First-principles data

Task: estimate the DFT (r2SCAN) result for monoclinic CdGaGeInN₄ [Pc, no. 7].
Answer: ion-clamped dielectric constant (r²SCAN) 6.39

Task: estimate the DFT (r2SCAN) result for orthorhombic K₂NaS₃SbSe [Pnma, no. 62].
Answer: ion-clamped dielectric constant (r²SCAN) 4.00

Q: What does DFT (r2SCAN) give for Mg4Cd3ZnTe8 [P-4]?
A: The ion-clamped dielectric constant (r²SCAN) is 6.07.

Q: What does DFT (r2SCAN) give for C4H11NBr2 [Pnma]?
A: The ion-clamped dielectric constant (r²SCAN) is 2.76.

Task: estimate the DFT (r2SCAN) result for Ag2HgGeSe3S [Cm].
Answer: ion-clamped dielectric constant (r²SCAN) 9.80

Q: What does DFT (r2SCAN) give for tetragonal CuGaS₄Zn₂ [I4̄, no. 82]?
A: The ion-clamped dielectric constant (r²SCAN) is 6.26.

Task: estimate the DFT (r2SCAN) result for rhombohedral ordered Mg₀.₇₅Zn₀.₂₅O₂ [R3̄, no. 148].
Answer: ion-clamped dielectric constant (r²SCAN) 3.07

Task: estimate the DFT (r2SCAN) result for orthorhombic AlGaInSb₃ [Imm2, no. 44].
Answer: ion-clamped dielectric constant (r²SCAN) 13.20

Task: estimate the DFT (r2SCAN) result for monoclinic As₄Bi₄O₁₁S [Pc, no. 7].
Answer: ion-clamped dielectric constant (r²SCAN) 5.41

In the lab, CaO (Fm-3m) shows an electronic permittivity of 3.28 (NaCl type).
Q: What does DFT (r2SCAN) give for rock-salt CaO?
A: The ion-clamped dielectric constant (r²SCAN) is 3.52.

Q: What does DFT (r2SCAN) give for ZnGa2GeN4 [Pc]?
A: The ion-clamped dielectric constant (r²SCAN) is 5.48.

Task: estimate the DFT (r2SCAN) result for rhombohedral CsO₆Sc₂Ta [R3̄, no. 148].
Answer: ion-clamped dielectric constant (r²SCAN) 3.17

Q: What does DFT (r2SCAN) give for rhombohedral AuO₂Y [R3̄m, no. 166]?
A: The ion-clamped dielectric constant (r²SCAN) is 5.12.

Q: What does DFT (r2SCAN) give for ZnBe2Se3 [R3m]?
A: The ion-clamped dielectric constant (r²SCAN) is 5.82.

Q: What does DFT (r2SCAN) give for K6MgCl8 [Cmce]?
A: The ion-clamped dielectric constant (r²SCAN) is 2.32.

Task: estimate the DFT (r2SCAN) result for monoclinic ordered Zr₀.₅Ti₀.₅O₂ [P2/c, no. 13].
Answer: ion-clamped dielectric constant (r²SCAN) 5.67